rev-vdW-DF2 run on adlayer of Me-amd on Ru/Si-terminated CsCl-type RuSi(110), 1.7 nm² cell, Me-amd: N,N'-dimethylacetamidinate (remark: not checked against measurements; a forced packing, past saturation) finished: mean energy of formation per adspecies at a surface density of 4.1 nm⁻², relative to CH4(g), NH3(g) and H2(g) = 3.91 eV, mean energy of formation per adspecies at a surface density of 4.7 nm⁻², relative to CH4(g), NH3(g) and H2(g) = 4.67 eV